PBEsol ΔSCF on r2SCAN geometries gives a vacant O site in cubic Y2O3 [Ia-3] (charge +2, atom: Y with 5 O at 2.13 to 2.27 Å, 2.6 Å from the defect) (remark: such values missed their lab check, which had only other elements) a ΔE_B(Y 3d) relative to the same site in the perfect lattice of 0.70 eV and an Y 3d core-level binding energy shift relative to the average over Y sites in the perfect crystal of 0.67 eV.
HSE06-D3//r2SCAN+rVV10 predicts that hexafluorobutadiene adsorbed on bare monoclinic ZrO2(-111) (not dissociated, surface concentration 0.75E14 cm-2) (remark: not checked against measurements; at best metastable, as a reacted form is lower in r2SCAN+rVV10) has an adsorption energy, defined as E(adsorbate/surface) − E(surface) − E(free adsorbate) of -1.71 eV.
scalar-relativistic Hartree-Fock gives an isolated pair of neutral Al and Rh atoms (lowest electronic state found, spin-unrestricted) (remark: unlike r2SCAN's) an excess of α over β electrons at an interatomic distance of 1.1 Å of 2, an excess of α over β electrons at an interatomic distance of 1.8 Å of 2 and an excess of α over β electrons at an interatomic distance of 2 Å of 2.
RPBE at r2SCAN's lattice predicts that the complex formed by a substitutional C impurity and a substitutional Sb impurity in diamond cubic Si (charge 0, C3v symmetry, local vibrational mode: the only one, 2-fold degenerate) has a harmonic wavenumber for a supercell of 64 lattice sites with single-k-point sampling of 658 cm⁻¹.
r2SCAN+rVV10 predicts that 6-atom Mo cluster on the Ir(111) surface (lowest in energy among the heaped or upright isomers) has a closest Mo···Mo contact within the cluster of 2.35 Å, a min. distance to a surface iridium atom of 2.51 Å, a cluster charge by Bader (QTAIM) partitioning of 2.55 e, a Hirshfeld net spin population N↑ − N↓ of the cluster of 0.0 μ_B and a cluster adhesion energy referenced to the unrelaxed gas-phase cluster in its supported shape (positive means bound) of 18.16 eV.
ωB97M-V/SMD//B3LYP-D4 with 12 explicit outer waters plus a DLPNO-CCSD(T) correction found without them gives the exchange reaction HF + [GeF(OH)4]⁻ ⇌ H2O + [GeF2(OH)3]⁻ in aq. solution (remark: not checked against measurements, and ωB97M-V/SMD's mean absolute error on binding constants is 1.8 log units) a log K_eq at 25 °C of 4.7.
HSE06 predicts that the complex formed by Si-site C and Si-site Ge in alpha-quartz SiO2 [P3_221] (charge +1, spin 1/2, about C1 symmetry, nucleus: Si with 4 O at 1.61 to 1.62 Å, 4.17 Å from the atom with the most spin) has a net unpaired spin inside the atomic Voronoi polyhedron of 0.000 electrons.
HSE06 predicts that interstitial molecular N2 in amorphous indium zinc oxide (In:Zn = 2:1) (at the edge of a void, where it stays intact as N2 at net charge 0, one N attached to In at 2.61 Å and the other with no metal neighbor, electron chemical potential at the CBM, N2 gas reservoir) (remark: a learned potential made the glass; not checked against measurements; without dispersion; one site in one model) has an E_form, charge state 0 of 1.66 eV.
r2SCAN+rVV10 gives F2 adsorbed on a bare amorphous InGaZnO4 slab (coverage 0.86 per nm², reacted: split into F (on Ga and Zn) and F (on Zn), 1 F-F bond opened) (remark: not checked against measurements; one small patch, and a learned potential made the glass; other products may be lower) a reactive adsorption energy from the gas (negative if exothermic) of -4.46 eV.
r2SCAN predicts that V on Ta's site in amorphous Ta36Si14N50 (mean over sites) (remark: not checked against measurements; a learned potential made the glass; only 1 site gave a value; sites were chosen for an easy hop of the host's atom) has an E_b(solute–V_Ta), neighbouring pair, positive for attraction of -0.86 eV, a vacancy-mediated migration barrier into an adjacent Ta vacancy of 0.70 eV and a vacancy-hop activation energy relative to Ta self-diffusion (migration barrier difference minus binding energy) of 0.55 eV.
HSE06 gives a vacant Ga site in ZB GaAs (most stable configuration of each charge state) (remark: it may have changed its form) a defect level (-2/-3) above E_v with -2% biaxial strain in the (001) plane, in the energetically preferred orientation of 0.683 eV.
r2SCAN-D4//ωB97X-D3(BJ) gives gaseous ReO(NH2) (name: amidooxorhenium) (remark: not checked against measurements) an ionization energy without geometry relaxation of 7.81 eV, an AIE of 7.79 eV and an E(neutral) − E(anion) with both at the neutral equilibrium geometry of 1.10 eV.